DFT results

La5AgS8 (space group I-4), electrons by r2SCAN+SOC => Seebeck coefficient at 300 K (doping 1e+18 per cm³) -479 μV/K, Seebeck coefficient at 300 K (doping 1e+19 per cm³) -284 μV/K, Seebeck coefficient at 300 K (doping 1e+20 per cm³) -115 μV/K, Seebeck coefficient at 300 K (doping 1e+21 per cm³) -41 μV/K